formula, symmetry, system, theory, remark, result
AuTi4C2As, P-6m2, "Li_Au defect, site fraction 1/4", DFT-LDA, -, N(E) within ~0.4 eV of E_F 0.700 states/eV per atom
TaSi2C3, I-4m2, -, r²SCAN, -, volume per atom 11.7 Å³ per atom
YbPd2 intermetallic, Fd-3m, -, SevenNet-l3i5 (machine-learned potential), -, heat of formation -0.80 eV atom⁻¹
β-HCoO2 (11-20) surface, -, 11.4 Å slab, HSE, doubtful: it includes the strain energy of another functional's geometry, γ_surf 1.55 J/m^2
lanthanum indium fluoride (LaInF6), Fm-3m, "H_i⁰ defect, 32-atom supercell", GGA-PBEsol, -, total spin moment per cell 1 Bohr magnetons
Ni2AgCuAl6 intermetallic, P3m1, "(11-20) facet, 6.2 Å slab", GGA-PBEsol, doubtful, N(E) within ~0.2 eV of E_F 0.397 states/eV per atom
strontium lead selenide (SrPbSe2), P4/mmm, "Bi_Pb defect, site fraction 1/8", optB86b-vdW, doubtful, total spin moment per cell 0.249 Bohr magnetons; maximum site-projected spin moment 0.096 Bohr magnetons
La5IrGa2, Pbam, "(100) surface, 11.9 Å film", GGA-PBEsol, -, N(E) within ~0.2 eV of E_F 1.110 states/eV per atom
Sn3PbSe2Te2, Fmm2, -, SCAN+rVV10, -, heat of formation -0.32 eV atom⁻¹
Zr3Rh2AuAl3 intermetallic, P-62m, "(10-10) facet, 18.8 Å slab", r²SCAN+SOC, -, N(E) within ~0.2 eV of E_F 0.497 states/eV per atom
magnesium vanadium iodide (Mg2VI6), C2/m, -, r²SCAN+rVV10, -, hole effective mass (harmonic mean over directions) 2.820 m_e; maximum site-projected spin moment 2.789 Bohr magnetons
Ta3Si5C8, Pm, "Al_Si defect (site 4 of 5), site fraction 1/10", GGA-PBEsol, -, substitution energy -0.45 eV
chalcopyrite zinc tin arsenide, -, "Ta_Zn defect, site fraction 1/8", r²SCAN+D3(BJ), -, substitution energy 2.33 eV
YPt2In intermetallic, -, "(010) surface slab, ~9 Å thick, indexed on the ordered crystal's axes", HISS, -, theoretical energy band gap 0.00 eV
IrAuSn4 intermetallic, P4/mmm, "(101) facet, 3.8 Å slab", r²SCAN, -, E_vac − E_F 4.31 eV
titanium nitride (Ti6N), C2/m, "W_Ti defect, site fraction 1/24", SevenNet-0 (machine-learned potential), -, substitution energy 0.22 eV
vanadium copper phosphide (V6CuP), P3, -, SevenNet-l3i5 (machine-learned potential), doubtful: it includes the strain energy of another functional's geometry, heat of formation -0.30 eV atom⁻¹
IrRh5Pt2Al8 intermetallic, Fmmm, -, PET-OMat-S (machine-learned potential), -, transverse sound velocity v_t of the polycrystalline aggregate 2.922 km s⁻¹; Debye temperature derived from elastic moduli 405.0 K
tungsten boride (W3B2), P4/mbm, "(101) facet, 5.6 Å slab", r²SCAN, -, average nearest-neighbor distance 2.117 Å; geometric slab thickness excluding atomic radii 4.708 Å; minimum interatomic distance 1.819 Å
Au2In intermetallic, I4/mmm, "Cu_Au defect, site fraction 1/18", SevenNet-0 (machine-learned potential), -, substitution energy 0.31 eV
yttrium gold silicide (YAuSi), Pnma, "(001) facet, 15.4 Å slab", r²SCAN, doubtful: it includes the strain energy of another functional's geometry, γ_surf 1.65 J/m^2
chalcopyrite copper indium diselenide, I-42d, "Ag_Cu defect, site fraction 1/10", r²SCAN+D3(BJ), doubtful: it includes the strain energy of another functional's geometry, substitution energy 0.18 eV
nickel tantalate (001) surface, P4_2/mnm, 9.0 Å slab, GGA-PBEsol, -, net spin moment 0.22 μB per atom
AgIn8 intermetallic, I4/mmm, "(100) facet, 9.8 Å slab", GGA-PBEsol, -, E_vac − E_F 3.91 eV
ordered Hf0.5Ti0.5NiSi (11-20) surface, R3m, 4.0 Å slab, GAM, -, electron affinity (EA) 3.67 eV
Nb2TaSiC4, P3m1, "B_C defect (next to 3 Nb and 1 Si), site fraction 1/16", r²SCAN, -, N(E) within ~0.4 eV of E_F 0.357 states/eV per atom
beryllium zinc telluride (BeZn8Te9), Cm, middle dopant–dopant configuration, r²SCAN+SOC, doubtful: it includes the strain energy of another functional's geometry, binding energy E_b of the defect pair (negative for attraction) -0.045 eV
Y8O5N, C222, -, TM, doubtful: it includes the strain energy of another functional's geometry, heat of formation -2.38 eV atom⁻¹
yttrium ruthenium phosphide (YRuP), P-62m, "Co_Ru defect, site fraction 1/9", DFT-LDA, -, N(E) within ~0.4 eV of E_F 0.408 states/eV per atom
U2Ni3Al, P63/mmc, "(10-10) surface, 13.4 Å film", GGA-PBEsol, -, N(E) within ~0.2 eV of E_F 1.891 states/eV per atom; spin polarization P close to the Fermi level 28.25 %; maximum site-projected spin moment 1.214 Bohr magnetons
Sc2Cu2Bi, P4/mbm, "(101) surface, 6.7 Å film", r²SCAN+SOC, -, E_vac − E_F 3.11 eV
RuIrPd intermetallic, P3m1, "(11-20) facet, 6.8 Å slab", GGA-PBEsol, -, N(E) within ~0.2 eV of E_F 1.369 states/eV per atom